r2SCAN+rVV10 gives Nb substituting for V in Y2VO5 (C2/c) (1 in 4) a calculated maximum gap around the Fermi energy of 2.686 eV and a calculated gap between the highest occupied and lowest unoccupied levels of 0.381 eV.
r2SCAN+D4 predicts that Mg4Zn3O7 (R-3m) has a calculated maximum gap around the Fermi energy of 2.629 eV and a calculated gap between the highest occupied and lowest unoccupied levels of 2.629 eV.
HSE predicts that a neutral Se vacancy in Rb2Mn3Se4 (Ibam) (36-atom cell) (remark: not the ground state) has a calculated maximum gap around the Fermi energy of 1.632 eV, a calculated gap between the highest occupied and lowest unoccupied levels of 1.632 eV, a net spin magnetization integrated over the cell of 60 μB and a highest spin magnetic moment among all atomic sites of 4.538 μB.
DD-PBE0 gives Ga substituting for Sn in TlSnCl3 (P-1) (1 in 6) (remark: doubtful) a calculated maximum gap around the Fermi energy of 1.958 eV.